{"formula": "Ti2GaC MAX phase", "sg": "P63/mmc", "case": "Br replacing C (Br_C), 1 in every 8 substituted", "xc": "vdW-DF3-opt1", "near-Fermi-level density of states (DOS, window half-width ≈ 0.4 eV) [states/eV per atom]": 0.459}
{"formula": "YNiGe2", "sg": "Cmcm", "case": "(100) face, film 6.1 angstroms in thickness", "xc": "r2SCAN", "workfunction [eV]": 4.25}
{"formula": "CaSb2F12", "sg": "P-1", "case": "freestanding sheet, 2L", "xc": "r²SCAN+D3(BJ)", "theoretical electronic band gap [eV]": 6.09}
{"formula": "LaFe2", "sg": "Fd-3m", "case": "neutral interstitial O atom (O_i), cell size N_atoms = 24", "xc": "PBEsol", "greatest distance moved by any host atom [Å]": 0.412}
{"formula": "In4Ga3Te6Se", "sg": "P-1", "case": "neutral Te-on-Ga antisite (site 1 of 2), 28-atom cell, from the pure elements", "xc": "HSE06", "remark": "doubtful: it includes the strain energy of another functional's geometry", "defect formation energy [eV]": 0.94}
{"formula": "YNi3Cu2", "sg": "P6/mmm", "case": "Co replacing Cu (Co_Cu), 1 in every 12 substituted", "xc": "PBEsol", "remark": "doubtful", "total magnetic moment per cell [μ_B]": 1.93}
{"formula": "Zr2PtNi3Si4", "sg": "P-4m2", "case": "neutral Si antisite on the Pt site (Si_Pt), cell size N_atoms = 40", "xc": "PBEsol", "near-Fermi-level density of states (DOS, window half-width ≈ 0.4 eV) [states/eV per atom]": 0.409}
{"formula": "Ga6AlAs4Sb3", "sg": "P1", "case": "P replacing As (P_As) (site 2 of 4), 1 in every 8 substituted", "xc": "PBEsol", "theoretical largest gap near EF [eV]": 0.278, "theoretical gap between the highest occupied and lowest unoccupied levels [eV]": 0.278}
{"formula": "Zn3Mo2O9", "sg": "P21/m", "case": "Hf substituting for Mo (site 2 of 2), 1 in 4", "xc": "r²SCAN+rVV10", "total magnetic moment per cell [μ_B]": 2, "largest single-site spin moment (m_max) [μ_B]": 0.455}
{"formula": "Au2BrI", "sg": "P42cm", "xc": "r²SCAN+D3(BJ)", "E_f [eV per atom]": -0.24}
{"formula": "InGaZnO4", "sg": "R3m", "experiment": "InGaZnO4 (R-3m): band gap = 3.5 eV (single crystal)", "xc": "BEEF-vdW", "theoretical largest gap near EF [eV]": 1.388, "theoretical gap between the highest occupied and lowest unoccupied levels [eV]": 1.388}
{"formula": "CdSnBi2", "sg": "I-42d", "case": "(110) face, film 4.7 angstroms in thickness", "xc": "r²SCAN+SOC", "conduction band minimum below the vacuum level [eV]": 4.07}
{"formula": "RuNiCuAl2", "sg": "I4mm", "case": "(100) surface, 5.9 Å film", "xc": "PBEsol", "near-Fermi-level density of states (DOS, window half-width ≈ 0.2 eV) [states/eV per atom]": 0.783}
{"formula": "InAl2NAs2", "sg": "P3m1", "xc": "LDA", "remark": "doubtful: it includes the strain energy of another functional's geometry", "E_f [eV per atom]": -0.37}
{"formula": "AlB2N3", "sg": "P63mc", "case": "Si replacing Al (Si_Al), Si doping level: 25%", "xc": "WC", "total magnetic moment per cell [μ_B]": 0.905, "largest single-site spin moment (m_max) [μ_B]": 0.176}
{"formula": "Mg2Pb3Se3S2", "sg": "Imm2", "xc": "PET-OMat-S (machine-learned potential)", "maximum zone-centre vibrational frequency of the computational cell [cm-1]": 266.9}
{"formula": "Hf3Zr3CN3", "sg": "P1", "case": "Ta replacing Zr (Ta_Zr) (next to 2 C and 4 N), 1 in every 9 substituted", "xc": "r2SCAN", "doped-site bond distance d_avg, averaged over the 6 nearest neighbours [Å]": 2.292, "atomic volume change ΔΩ/Ω0 [%]": -1.153}
{"formula": "TaSi2", "sg": "P3112", "case": "W substituting for Si, 1 in 18", "xc": "HISS+SOC", "near-Fermi-level density of states (DOS, window half-width ≈ 0.4 eV) [states/eV per atom]": 0.246}
{"formula": "cubic CrN", "case": "Au replacing Cr (Au_Cr), 1 in every 16 substituted", "xc": "r2SCAN", "remark": "not the ground state", "substitutional energy [eV]": 6.11}
{"formula": "Ba2PtSi", "sg": "R3m", "case": "neutral Si vacancy, 28-atom cell", "xc": "r2SCAN", "average outward breathing displacement of the defect's nearest neighbours [Å]": 0.339, "greatest distance moved by any host atom [Å]": 0.340}
{"formula": "Zr4Nb2C3N3", "sg": "C2/m", "xc": "HSE06", "near-Fermi-level density of states (DOS, window half-width ≈ 0.4 eV) [states/eV per atom]": 0.209}
{"formula": "Ta6WC7", "sg": "C2/m", "case": "(100) face, film 9.8 angstroms in thickness", "xc": "LDA", "remark": "doubtful: it includes the strain energy of another functional's geometry", "E_surf [J/m2]": 2.56}
{"formula": "SrIrNiSb2", "case": "(100) thin film, thickness t ≈ 11 Å (ordered-cell indices), Rh substitution at the outermost Ir sites", "xc": "HSE06", "near-Fermi-level density of states (DOS, window half-width ≈ 0.2 eV) [states/eV per atom]": 0.482}
{"formula": "Co2Pt2NiAl", "sg": "P4mm", "xc": "PET-OMat-S (machine-learned potential)", "modulus of rigidity (Hill average) [GPa]": 82.64, "Young's modulus (Voigt–Reuss–Hill average) [GPa]": 213.6, "stiffness matrix element C11 [GPa]": 294.7, "stiffness matrix element C12 [GPa]": 85.69, "stiffness matrix element C13 [GPa]": 146.5, "stiffness matrix element C33 [GPa]": 202.5}
{"formula": "K2HOBr", "sg": "P21/m", "case": "(010) face, film 4.2 angstroms in thickness", "xc": "HSE06", "E_surf [J/m2]": 0.22}
{"formula": "KBaVF6", "sg": "P3m1", "case": "neutral Li interstitial, 27-atom cell", "xc": "r2SCAN", "greatest distance moved by any host atom [Å]": 0.239}
{"formula": "B4AlSb2PAs2", "sg": "Imm2", "xc": "SCAN", "hole effective mass mh* harmonically averaged over directions [mₑ]": 0.228}
{"formula": "La6GeBi2Te3", "sg": "C2/m", "case": "neutral Ge antisite on the Te site (Ge_Te) (site 2 of 2), cell size N_atoms = 36", "xc": "LDA", "near-Fermi-level density of states (DOS, window half-width ≈ 0.4 eV) [states/eV per atom]": 0.313}
{"formula": "K2Li2ThS4", "sg": "C2/m", "case": "P replacing S (P_S) (next to 1 Li), 1 in every 16 substituted", "xc": "DD-r²SCANH", "theoretical gap between the highest occupied and lowest unoccupied levels [eV]": 2.172, "total magnetic moment per cell [μ_B]": 1, "largest single-site spin moment (m_max) [μ_B]": 0.535}
{"formula": "LiNbO2", "sg": "P63/mmc", "case": "Al replacing Nb (Al_Nb), 1 in every 8 substituted", "xc": "HSE06", "remark": "doubtful: it includes the strain energy of another functional's geometry", "substitutional energy [eV]": 2.64}
{"formula": "A15 Nb3Sn", "sg": "Pm-3n", "case": "Au substituting for Sn, 1 in 8", "xc": "SCAN+rVV10", "near-Fermi-level density of states (DOS, window half-width ≈ 0.4 eV) [states/eV per atom]": 1.063}
{"formula": "LiRuBi2O6", "sg": "P21/c", "xc": "HSE06", "remark": "not the ground state", "theoretical largest gap near EF [eV]": 1.106, "theoretical gap between the highest occupied and lowest unoccupied levels [eV]": 1.106, "largest single-site spin moment (m_max) [μ_B]": 2.066}